DFT results

Crystal, Space group, System, Method, Lattice constant a [Å], Lattice constant b [Å], Lattice constant c [Å], Mean distance from the doped site to its 2 nearest neighbours [Å], Change in volume per atom [%]
CuAsO4, "C2/c, no. 15", "N replacing O (N(O)) (site 2 of 2), doped with 6.25% nitrogen", HSE06, 7.677, 6.010, 7.291, 1.835, 0.159